Simulation summary

PET-OMat-S (machine-learned potential) run on Sr2RuAlO6 [Fm-3m, No. 225], lanthanum-on-strontium substitution (La_Sr), 1 in 8 (remark: not the ground state) finished: substitution energy = -2.17 eV
r2SCAN+rVV10 run on L10 NiFe [P4/mmm], (110) surface, 7.0 Å film (remark: doubtful: it includes the strain energy of another functional's geometry) finished: surface energy = 2.86 J/m²
DFT-HSE06 run on Al8As3Sb5 [Pm, No. 6], neutral aluminum vacancy (V_Al) (site 4 of 6), 64-atom cell finished: calculated width of the largest electronic gap close to E_F = 0.838 eV, total spin magnetic moment of the cell = 1 μ_B, largest single-site spin moment (m_max) = 0.326 μ_B
DFT-r2SCAN run on Mn4CuAl5 [P4/mmm, No. 123], neutral manganese vacancy (V_Mn) (site 2 of 2), 40-atom cell, from the pure elements finished: formation enthalpy = 1.29 eV
r2SCAN+rVV10 run on Hf3VCN3 [Amm2, No. 38], neutral vanadium vacancy (Vac_V), 32-atom cell, from the pure elements (remark: doubtful: it includes the strain energy of another functional's geometry) finished: formation enthalpy = 2.81 eV
DFT-PBEsol run on zinc blende MnTe finished: net spin moment = 2.42 μB per atom
revPBE0 run on Pb2CdS3 [P-3m1, No. 164], neutral lead vacancy (V_Pb), 24-atom cell finished: calculated width of the largest electronic gap close to E_F = 1.269 eV
CHGNet 0.3.0 (machine-learned potential) run on Rh (001) [Fm-3m, No. 225], 17.0 Å film finished: surface energy = 1.78 J/m²